Calculated properties

- rhombohedral Pb3Nb2O8 (space group R-3m): DD-r²SCANH computed band-gap energy 4.7 eV [lab value: Pb3Nb2O8 (phase not stated): band gap 2.72 eV]
- orthorhombic copper zinc germanium selenide (Cu2ZnGeSe4) (space group Pmn21): HSE06 computed band-gap energy 1.0 eV [lab value: Cu2ZnGeSe4 (phase not stated): band gap 1.63 eV (direct)]
- monoclinic Tl2Ti2O7 (space group C2/m): SCAN+rVV10 conduction-band effective mass 0.74 m_e
- tetragonal lithium orthoantimonate (Li3SbO4) (space group I4/mmm): vdW-DF2 Debye temperature (elastic) 593.1 K
- monoclinic SrAs (space group C2/m): PBEsol (remark: doubtful: the average over energy may be far from the value at the Fermi level itself, and can even change the other way) DOS within ~0.2 eV of EF 0.603 states/eV per atom
- rhombohedral Ge3Bi2Te6 (space group R3m): r2SCAN DOS within ~0.4 eV of EF 0.253 states/eV per atom
- tetragonal MgFeRh4Al2 (space group P4/mmm): PBEsol+DMFT largest local d moment surviving at long times in the paramagnet 2.995 μB, maximum equal-time d-shell moment 3.127 μB
- monoclinic Sr2TeSeV4O16 (space group C2/m): r2SCAN lattice parameter a 16.82 Å, lattice parameter b 5.721 Å, lattice constant c 8.593 Å, D_calc 3.850 g/cm³, average distance from each atom to its closest neighbor 1.806 Å, cell angle beta (conventional cell) 118.6 °
- orthorhombic MnFeGa (space group Pnma): PBEsol formation enthalpy -0.1 eV per atom
- NaCl-type zinc telluride: PBEsol DOS within ~0.2 eV of EF 0.513 states/eV per atom, average Fermi velocity 6.739 10⁵ m/s
- cubic Pu4BiAs3 (space group Pm-3m): PET-OMat-S (machine-learned potential) lowest optical-branch frequency at the BZ center (negative for an imaginary mode) 40.71 cm⁻¹
- C3H6O (space group P21/c), at 3 GPa: rVV10 (remark: doubtful) conduction-band effective mass 2.89 m_e